First-principles data

Ni2 O4 Zn1 (space group Fd-3m, cubic), +3.6% biaxial (111) strain at constant perpendicular cell length / DFT (PBE) / DOS near EF (about ±0.4 eV) 0.516 states/eV per atom / highest spin magnetic moment among all atomic sites 0.961 μ_B / mean in-plane stress σ∥ (positive = tensile) 12.19 GPa
Td-tungsten(IV) telluride, -1% [010] uniaxial strain / DFT (PBE) / DOS near EF (about ±0.4 eV) 0.271 states/eV per atom
C7 Hf6 Ti1 (space group R-3m, rhombohedral) / PW91 / DOS near EF (about ±0.4 eV) 0.156 states/eV per atom
Co5 Ir5 Ru2 (space group P3m1, trigonal), (0001) biaxial strain, ε = -2.25% / r2SCAN meta-GGA / DOS near EF (about ±0.4 eV) 0.943 states/eV per atom / spin polarisation near the Fermi level -6.92 % / highest spin magnetic moment among all atomic sites 2.060 μ_B
Fe1 Ge2 Mn1 (space group P6/mmm, hexagonal) / DFT (PBE) / DOS near EF (about ±0.4 eV) 0.827 states/eV per atom / spin polarisation near the Fermi level -15.84 % / highest spin magnetic moment among all atomic sites 1.660 μ_B
C1 N5 Nb3 Ta3 (space group Cm, monoclinic) / DFT (PBE) / DOS near EF (about ±0.4 eV) 0.271 states/eV per atom
Ge1 Pd1 Pt7 Si7 (space group Pm, monoclinic), (001) biaxial strain, ε = +3% / DFT (PBEsol) / DOS near EF (about ±0.4 eV) 0.255 states/eV per atom / strain energy per atom 21.16 meV atom⁻¹ / mean in-plane stress σ∥ (positive = tensile) 7.077 GPa
BaLaAg10 (space group Pmmm) / DFT (PBE) / DOS near EF (about ±0.4 eV) 0.465 states/eV per atom
manganese disulphide (space group Fd-3m, cubic), +0.75% [111] uniaxial strain / DFT (PBEsol) / DOS near EF (about ±0.4 eV) 0.393 states/eV per atom / spin polarisation near the Fermi level -9.78 % / highest spin magnetic moment among all atomic sites 2.646 μ_B / strain energy per atom 0.130 meV atom⁻¹ / uniaxial normal stress (compression negative) 0.392 GPa; vs experiment: unstrained MnS2 (pyrite, Pa-3): ordered moment 5 μB (for Mn)
Pb2CGe (space group P3m1), at 2 GPa / DFT (PBE) / DOS near EF (about ±0.4 eV) 0.365 states/eV per atom
As1 Co1 Rh1 (space group Pnma, orthorhombic), +3.6% [010] uniaxial strain / DFT (PBE) / DOS near EF (about ±0.4 eV) 0.835 states/eV per atom / spin polarisation near the Fermi level -22.70 % / highest spin magnetic moment among all atomic sites 0.365 μ_B / strain energy per atom 8.801 meV atom⁻¹ / uniaxial normal stress (compression negative) 6.075 GPa
Mo3 S8 V1 (space group Imm2, orthorhombic), +1.5% [001] uniaxial strain / DFT-LDA / DOS near EF (about ±0.4 eV) 0.242 states/eV per atom / strain energy per atom 2.581 meV atom⁻¹ / uniaxial normal stress (compression negative) 3.278 GPa
Al3 Co1 Cu1 Ni1 (space group Cmcm, orthorhombic) / DFT-LDA / DOS near EF (about ±0.4 eV) 0.471 states/eV per atom
C4 Si2 Ta3 Ti3 (space group P3m1, trigonal) / DFT (PBEsol) / DOS near EF (about ±0.4 eV) 0.368 states/eV per atom
ordered Si3.5Ge1.5C2 (space group R3m, rhombohedral), at a pressure of 3 GPa / DFT (PBE) / DOS near EF (about ±0.4 eV) 0.233 states/eV per atom
Cr1 N6 Nb1 Zr4 (space group P-3m1, trigonal), in the CrTi4NbN6 lattice / DFT-LDA / DOS near EF (about ±0.4 eV) 0.315 states/eV per atom / spin polarisation near the Fermi level 3.01 % / highest spin magnetic moment among all atomic sites 1.581 μ_B
Cr4 Mg1 Ni1 O8 (space group F-43m, cubic), (111) biaxial strain, ε = +3.6% / DFT-LDA (remark: doubtful) / DOS near EF (about ±0.4 eV) 0.605 states/eV per atom / spin polarisation near the Fermi level 13.77 %
Bi3 Fe3 S8 (space group R-3m, rhombohedral) / r²SCAN+rVV10 / DOS near EF (about ±0.4 eV) 0.440 states/eV per atom / spin polarisation near the Fermi level -87.24 % / highest spin magnetic moment among all atomic sites 3.614 μ_B
Co1 Ge1 (space group Pm-3m, cubic), ferromagnetic (111) planes stacked antiferromagnetically / DFT (PBE) (remark: doubtful) / DOS near EF (about ±0.4 eV) 1.048 states/eV per atom
copper monoxide (space group P6_3/mmc, hexagonal), (0001) biaxial strain, ε = +1% / PBE+D3(BJ) (remark: doubtful) / DOS near EF (about ±0.4 eV) 0.982 states/eV per atom
WTi3O8 (space group C2/m) / DFT (PBE) / DOS near EF (about ±0.4 eV) 0.478 states/eV per atom / spin polarisation near the Fermi level 24.59 % / highest spin magnetic moment among all atomic sites 0.392 μ_B
C1 Hf1 Si2 Te8 (space group P3m1, trigonal) / DFT-LDA / DOS near EF (about ±0.4 eV) 0.627 states/eV per atom
La7 Ni3 (space group P6_3mc, hexagonal), +1.5% shear deformation between [11-20] and [0001] / DFT (PBEsol) / DOS near EF (about ±0.4 eV) 1.091 states/eV per atom / strain energy per atom 0.269 meV atom⁻¹ / shear component of the stress tensor 0.215 GPa
Co4 Ni1 Si10 (space group R-3m, rhombohedral), +2.4% biaxial (10-10) strain at constant perpendicular cell length / r2SCAN meta-GGA / DOS near EF (about ±0.4 eV) 0.281 states/eV per atom / strain energy per atom 19.00 meV atom⁻¹ / mean in-plane stress σ∥ (positive = tensile) 9.504 GPa